First-principles data

Within r2SCAN+rVV10, the reaction Al* + F* + H2(g) → AlH* + HF(g) at a top Al atom (originally bonded to 4 F and 2 O) on AlOF in amorphous form (1.39 nm² supercell with the surface rebuilt) (remark: not checked against measurements; one site of one small amorphous model) is found to have an energy of reaction for ligand uptake of 2.01 eV.
Within RPBE//r2SCAN+rVV10, the reaction HF(g) → HF(surface, split or whole) on restructured surface of fluorine-containing amorphous Al2O3 following uptake of 3.6 HF per nm² (cell area 1.11 nm²) (remark: not checked against measurements; a rebuilt layer, which a real surface needn't reach; one patch of a glass that a learned potential made) is found to have a ΔEr averaged over coverage from 0 to this value of -0.89 eV and an interval-averaged reaction energy (coverage from 1.8/nm² to the current coverage) of -0.73 eV.
Within r2SCAN on r2SCAN+rVV10 geometries, the reaction Si-O + NH3 → Si-NH2 + H-O of one molecule with one Si-O bond in P-doped amorphous SiO2 (PSG) with eight Si atoms for every P atom (simulation cell Si32P4O74) (at one 1.63 Å bond picked for a low transition state and for a low product, with the attacked Si bonded to 4 O, and the leaving O to 1 P and 1 Si at an angle of 155° to the bond) (remark: barely checked against measurements; the glass is a bond-switching model; probably about 0.2 eV too low, to judge by coupled cluster on molecules; a higher saddle may lie on the way) is found to have a transition-state energy relative to the gas-phase molecule and pristine glass of 0.59 eV and a ΔE‡ relative to the molecule's lowest minimum beside the bond of 1.08 eV.
Within scalar-relativistic CCSD(T), the H–Zr pair (neutral atoms, isolated) (for the lowest-energy unrestricted determinant found) (remark: unlike r2SCAN's) is found to have a 2M_S at R = 1.4 Å of 1 and a 2M_S at R = 1.5 Å of 1.
Within r2SCAN molecular dynamics, the recoil ejection of Al from the surface of bare Al(111) (kick 25° from the outward normal at a random open azimuth to the Al atom, which has 9 Al-Al bonds to the surface and is outermost, 0.83 nm² cell at 0 K, one trajectory after a recoil of 5.38 eV) is found to have a net potential-energy increase ΔEp after 75.45 fs of 3.19 eV, a net potential-energy increase ΔEp after 92.78 fs of 3.63 eV, a net potential-energy increase ΔEp after 115.39 fs of 3.95 eV and a net potential-energy increase ΔEp after 140.2 fs of 4.15 eV.
Within r2SCAN+rVV10, rutile-phase TiO2 ((110) film clamped to the lattice of RhO2, space group Cmm2) (remark: not checked against measurements) is found to have an elastic strain energy relative to the stress-free state of 72.7 meV per formula unit, a mean biaxial stress (negative if compressive) of 3.5 GPa, a strain applied to the film plane via the basal-plane lattice parameter (tension positive) of -2.44 % and an in-plane film strain due to the mismatch in c (positive if tensile) of 4.56 %.
the gas-phase dissociative ionization e⁻ + PbCl2 → PbCl⁺ + Cl + 2 e⁻ was studied in B2GP-PLYP-D3(BJ)//ωB97X-D3(BJ) (remark: not checked against measurements), where its thermochemical onset at 0 K equals 10.77 eV.
Within HSE06+D3(BJ)//r2SCAN+rVV10, a 6-atom Cu cluster on Si(100)-(2×1), with one NH2 and one H on each dimer, and every NH2 on the same side of the row (lowest form found, unreacted with the surface) (remark: the same calculation in r2SCAN+rVV10 missed its lab check; an atom lies within the surface; a larger cell may hold a lower, longer shape; rests on an intact structure that is metastable against reacting with the surface) is found to have an E_bind per atom, free-atom reference (positive = stable) of 2.55 eV and an energy to split into supported clusters of 4 and 2 atoms of 1.04 eV.